Computed values

PBEsol on r²SCAN geometries predicts that interstitial Ta in a-SiN:H with 20 at.% H (mean over cells' lowest sites) (remark: not checked against measurements; the glass is a bond-switching model; this method may prefer other sites) has a charge-state transition level (3+/1+) referenced to the VBM of 0.43 eV.
LAK on r²SCAN geometries predicts that an In atom (bonded to 6 O; to 7 O without the defect; 2.52 Å from the defect) at an O vacancy (charge +2; the missing O was bonded to 4 In; nearest metals In at 2.2 Å, In at 2.4 Å, In at 2.5 Å, In at 2.7 Å and In at 3.6 Å) in amorphous In-Ga-Zn-O (In:Ga:Zn = 4:1:1) (remark: such values missed their lab check, which had only other elements; a learned potential made the glass) has a ¹¹⁵In C_Q of 177 MHz.
rev-vdW-DF2 gives gaseous Zn2(C17H32N3)2(Et)2 (C17H32N3 has SMILES CCN(CC)C(=NC1CCCCC1)[N-]C1CCCCC1) (from the crystal with space group P-1) a dipole moment of 4.36 D, a smallest harmonic vibrational wavenumber ν̃_min of 16 cm⁻¹, a Zn-N bond length (avg.) of 2.004 angstrom and a Zn-C bond length (avg.) of 1.979 angstrom.
ωB97M-V//ωB97X-D3(BJ) gives the reactant complex of the gas-phase protolysis NbH3Cp2 + HI → NbH2Cp2I + H2 (singlet) (remark: not checked against measurements) an enthalpy at 298 K with respect to the infinitely separated reactants of -21.9 kJ mol⁻¹.